With r2SCAN+rVV10, we obtain for La4P2TeS (space group #10) an E_f of -2.0 eV per atom. Calculations on the barium gold selenide Ba4AuSe3 (space group #47) with r2SCAN+rVV10 yield an E_f of -1.9 eV per atom. Calculations on ordered FeAs0.5P0.5 (space group #26) with r2SCAN yield an E_f of -0.2 eV per atom. With r2SCAN, we obtain for LaMnNiSi2 (space group I-4m2) an E_f of -0.7 eV per atom.